Calculations on VMn₂O₄ (space group Imma, #74) with r2SCAN+U yield a density of 4.69 g/cm^3 and an energy above the lowest-energy combination of other phases of 17 meV/atom.
Calculations on TiFeBa₂O₆ (space group R3̄m, #166) with r2SCAN meta-GGA yield a volume per atom of 13.4 Å³ per atom.
With r2SCAN meta-GGA, we obtain for Ac₃La₂Sb₃As (space group P6₃/mcm, #193) a volume per atom of 33.8 Å³ per atom.
With r2SCAN+rVV10, we obtain for ZnNiTe (space group F-43m) a shear modulus of elasticity of 33 GPa and a modulus of elasticity in tension of 90 GPa.